Simulation summary

Crystal & Space group & System & Method & Remark & Result & experiment \\
\hline
Ta$_4$IrCd$_3$ & #47 & - & SevenNet-0 (machine-learned potential) & doubtful: it relaxed to a cell whose proportions differ from the given one's by over 8% & B$_0$ 190 GPa & - \\
CsK$_2$MnSe$_4$ & #121 & spins 120° spiral & AM05 & - & net spin moment 0.00 Bohr magnetons per atom & - \\
Ru$_2$CoAgAl$_6$ & #38 & at 15 GPa & r2SCAN & - & electronic density of states near the Fermi level (within about 0.2 eV) 0.337 states/eV per atom & - \\
CrCu$_5$ & #65 & on the lattice of CrNi5 & r2SCAN+rVV10 & - & electronic density of states near the Fermi level (within about 0.2 eV) 0.402 states/eV per atom; spin polarization near the Fermi level 3.47 %; highest spin magnetic moment among all atomic sites 3.353 μB & - \\
Mg$_4$MnCd$_3$S$_4$Te$_4$ & #8 & +4.5% uniaxial strain along [010], other dimensions held & PBEsol & - & highest spin magnetic moment among all atomic sites 4.253 μB; ΔE vs. the undeformed cell 11.29 meV atom⁻¹; uniaxial stress (tension positive) 2.851 GPa & - \\
Cd2Ge3 & C2/m & - & r2SCAN & - & volume 20.9 Å3/atom & - \\
Ca3PSb & Pmmn & - & PBEsol & - & E$_{form}$ -1.10 eV/atom & - \\
ordered Zn$_{0.2}$Hg$_{0.8}$Se$_{0.4}$Te$_{0.6}$ & #119 & -1% biaxial strain in the (001) plane & SOGGA & - & calculated bandgap energy 0.00 eV & - \\
LiLaPt$_2$Al$_2$ & #164 & - & SCAN+rVV10 & - & E$_{form}$ -1.21 eV/atom & - \\
silicon tetrafluoride (SiF$_4$) & #15 & +2% biaxial strain in the (001) plane & HSE06+D3 & - & lattice parameter a 9.184 Å; b 4.513 Å; c-axis lattice parameter 8.389 Å; calculated density 2.232 g/cm³; nearest-neighbor distance averaged over all atoms 1.564 Å; smallest first-neighbour distance of fluorine 1.564 Å & unstrained SiF4 (cubic, I-43m): density 2.12 g/cm³ \\
MgZn3S2Se2 & Fmm2 & - & HSE06 & - & calculated minimum vertical band gap 2.945 eV & - \\
C$_5$H$_3$Br$_2$N & #42 & - & HSE06+D3(BJ) & - & calculated minimum vertical band gap 4.855 eV; hole conductivity effective mass (directional harmonic mean) 1.315 m_0 & - \\
ordered Sn$_{0.75}$Ge$_{0.25}$O$_2$ & #47 & -0.5% biaxial strain in the (010) plane & PBEsol & - & average electron effective mass 0.18 m_0 & - \\
CdCN2 & R-3m & - & LDA & - & calculated bandgap energy 2.16 eV & - \\
vanadium disulfide (VS$_2$) & #136 & - & PBEsol & - & volume 16.8 Å3/atom & - \\
V$_5$MnOs$_4$ & #123 & - & HISS & - & calculated bandgap energy 0.00 eV & - \\